Calculated properties

BaLa₂F₈ (barium lanthanum fluoride) (C2/m) | r²SCAN | static k value 20.2
BaGeTe₂ (C2/c) | r2SCAN and r2SCAN+rVV10 | static k value 26.2
Ti₂Ni₂InSb (titanium nickel indium antimonide) (I-42d) | r²SCAN | static k value 30.4
La₂ZnRuO₆ (lanthanum zinc ruthenium oxide) (R-3) | r2SCAN and HSE06 | static k value 30.0
Lu2Ru2O7 (Fd-3m) | PBEsol+U | static k value 21.6
w-BAs | r²SCAN | static k value 9.2
Ba₂P₂O₇ (Pnma) | r²SCAN | static k value 7.7; vs lab value: Ba2P2O7 (δ): static permittivity = 7 (ceramic, microwave frequency)
TbCuS₂ (terbium copper sulfide) (P2₁/c) | r²SCAN | static k value 18.0
BiCuZrS₄ (bismuth copper zirconium sulfide) (Imma) | r²SCAN | static k value 30.2
GaO (gallium oxide) (Immm) | r²SCAN | static k value 15.2
MnHf(SO₄)₃ (R3c) | r2SCAN+U and HSE06 | static k value 7.0
Cu₂HgSiTe₃S (Cm) | r2SCAN and r2SCAN+rVV10 | static k value 16.4